Formula  Space group  System  Functional  Remark  Largest local magnetic moment (spin contribution) [μB]
MnHgC4N4S4  I-4  -  r2SCAN  -  4.125
KH3Cu2P2O8F2  C2/m  -  r2SCAN  -  0.743
Cr2GaC(11-20)  R3m, rhombohedral  7.1 Å slab  PBEsol  doubtful: differences from other cells or methods may come from unequal k-meshes, smearings or other settings  1.869
NiSbO4  I4_1md, tetragonal  -  HISS  -  1.214